Computed values

DFT-PBEsol predicts that ordered Mg0.5Zn0.5O (Pmmn) (+1% biaxial strain parallel to (010)) has an energy relative to the unstrained cell of 1.489 meV/atom and a mean in-plane stress, positive in tension of 2.655 GPa. MACE-MPA-0 (machine-learned potential) gives YAlIn2N4 (Pmm2) a formation energy of -0.49 eV per atom.